First-principles data

At the hybrid DFT (HSE06) level, Ca on Zr's site next to Cl on O's site in monoclinic ZrO2 in P21/c (charge -2, spin 1/2, on the O site with 3 Zr at a mean 2.09 Å, about C1 symmetry, nucleus: Cl with 2 Zr at 2.44 to 2.47 Å, 3 O at 2.62 to 2.78 Å and 1 Ca at 2.66 Å, part of the defect, 2.47 Å from the atom with the most spin) (remark: the isotropic part lacks core polarization; in a test radical the isotropic part was over 25% off the all-electron value) shows a ³⁵Cl HFC tensor principal component (smallest in magnitude) of -1.63 MHz, a principal component of A(³⁵Cl) with the second-largest magnitude of -2.25 MHz and a ³⁵Cl principal hyperfine coupling constant of largest magnitude of -3.07 MHz.